Simulation summary

Within DD-r2SCAN, W on Hf's site in HfO2 (Pca21) (net spin 2 μB at charge -2 and 1 μB at charge -3) (remark: one charge is never the lowest (negative U)) is found to have a ΔQ (-2/-3) of 7.56 amu^½ Å and a maximum atomic displacement between charge states -2 and -3 of 0.38 angstrom.

Cd on Ga's site next to a vacancy of Ga in wurtzite GaN (P63mc) (net spin 2 μB at charge 0 and 3 μB at charge -1, in a metastable form at charge 0) was studied in hybrid DFT (HSE06) (remark: the same atoms are lower as another defect; may be a broken-symmetry spin state; the spin is unsure), where its ΔQ (0/-1) equals 1.74 amu^½ Å and its maximum atomic displacement between charge states 0 and -1 equals 0.17 angstrom.